monoclinic indium gallium zinc oxide [P2/m, #10], vacancy–hafnium complex (V_In–Hf_In), Ga and Zn ordered in rows, charge -1, spin 1/2, on the In site with 6 O at a mean 2.19 Å and the In site with 6 O at a mean 2.19 Å, about C1 symmetry, nucleus: In with 6 O at 2.14 to 2.22 Å, 5.07 Å from the atom with the most spin
functional: DD-PBE0 on HSE06 geometries
remark: the isotropic part lacks core polarization
isotropic ¹¹⁵In hyperfine coupling a: -5.12 MHz
axial ¹¹⁵In hyperfine coupling b (A∥ = a + 2b): 0.25 MHz